Simulation summary

The (11-20) surface of BiInF6 (R-3) (11.7 Å film) was studied in DFT-HSE06, where its calculated band gap equals 5.7 eV.
Measurements on bulk Ru (hexagonal, P63/mmc) find a band gap of 0 eV (a metal, no gap). The (10-11) face of hcp ruthenium metal (d_slab = 4.1 Å) was studied in DFT-HSE06, where its calculated band gap equals 0.0 eV.
Within r2SCAN+SOC, the (010) face of C5 Ta3 W2 (Immm) (d_slab = 8.8 Å) is found to have a calculated band gap of 0.0 eV.
Ca2 La1 Ni1 (P4mm) was studied in HSEsol, where its calculated band gap equals 0.0 eV.
Within SG4, the (101) surface of WIr5Al4 (P4/mmm) (11.4 Å film) is found to have a calculated band gap of 0.0 eV.
Cs2KAu3C6 (C2/m) was studied in PBEsol+D3, where its calculated band gap equals 1.9 eV.
The (10-10) face of Ag1 In3 Pt2 Y3 (P-62m) (d_slab = 13.3 Å) was studied in DFT-r2SCAN, where its calculated band gap equals 0.0 eV.
Within DFT-HSE06, Cr2 In4 S1 Se7 (Cm) is found to have a calculated band gap of 0.0 eV.
Pt2NiAl4 (R-3m) was studied in vdW-DF3-opt2, where its calculated band gap equals 0.0 eV.
The (11-20) surface of LaTaSi3 (P63/mmc) (12.4 Å film) was studied in optB88-vdW, where its calculated band gap equals 0.0 eV.
Within DFT-PBEsol, the (10-10) face of Cu2 Ni1 Sr1 (R-3m) (d_slab = 5.9 Å) is found to have a calculated band gap of 0.0 eV.
Within r2SCAN+SOC, S5 Sc5 Se1 (P-1) is found to have a calculated band gap of 0.0 eV.
Within HSE12, Ni2 O1 S5 Sr2 (Amm2) is found to have a calculated band gap of 0.0 eV.
The (001) face of Pt1 V11 (Immm) (d_slab = 18.7 Å) was studied in DFT-HSE06, where its calculated band gap equals 0.0 eV.
The (101) face of As4 Ca1 Cu8 (I4/m) (d_slab = 3.6 Å) was studied in DFT (LDA), where its calculated band gap equals 0.0 eV.
Within DFT-PBEsol, CsRbCuAuCl6 (I-4m2) is found to have a calculated band gap of 0.3 eV.